* Al₄PAs₃(010) slab [Cm, monoclinic], t_film = 4.0 Å: DFT-LDA E_vac − E_CBM 3.94 eV
* CdI2-type tin diselenide, 2D form, 2-layer: r²SCAN+rVV10 E_vac − E_CBM 5.36 eV; vs experimental value: SnSe2 (P-3m1): electron affinity 5.18 eV (n-type)
* ZrSSe [P3m1], sheet, 3 layers: DFT-LDA (remark: doubtful) E_vac − E_CBM 5.47 eV
* Al₂GaAs₃, (010)-cut slab, slab thickness ca. 12 Å, Miller indices {110} in the underlying cubic lattice, P substitution at the outermost As positions: DFT (PBE) E_vac − E_CBM 4.19 eV
* BeLiAs(100) slab [P4/nmm, tetragonal], t_film = 11.2 Å: DFT (PBEsol) E_vac − E_CBM 3.01 eV
* SnPbSTe(112̄0) slab [R3m, rhombohedral], t_film = 4.4 Å: DFT (PBE) E_vac − E_CBM 3.43 eV
* Ga₂SeS [Cm, monoclinic], 2D form, 2-layer: PBE+D3 (remark: doubtful) E_vac − E_CBM 3.76 eV
* AlGa₂N₃(112̄0) slab [P3m1, trigonal], t_film = 6.4 Å: r²SCAN+rVV10 E_vac − E_CBM 3.90 eV
* BiSbSe2Te [R3m], sheet, 1 layer: r²SCAN+D3(BJ) E_vac − E_CBM 4.64 eV
* CdCl2-type nickel chloride, 2D form, 1-layer: DFT-LDA E_vac − E_CBM 5.47 eV
* Pb₃SeTe₂(001) slab [Immm, orthorhombic], t_film = 20.1 Å: DFT (PBEsol) E_vac − E_CBM 4.47 eV
* Mg2Si [Fm-3m], (111) surface, 18.3 Å film: DFT (PBEsol) E_vac − E_CBM 2.99 eV